DFT results

Mn4CuBi4 [P-3m1]
functional: r²SCAN+rVV10
highest magnetic moment on any atom: 4.17 Bohr magnetons
saturation magnetization: 0.94 T
magnitude of the spin polarization at the Fermi level: 15 %
energy gain of the FM state over the most stable alternative spin configuration: 38.7 meV per magnetic atom

Ra3Ni3O8 [P-3m1]
functional: r²SCAN+U
highest magnetic moment on any atom: 1.87 Bohr magnetons
saturation magnetization: 0.32 T
magnitude of the spin polarization at the Fermi level: 100 %
energy gain of the FM state over the most stable alternative spin configuration: -83.3 meV per magnetic atom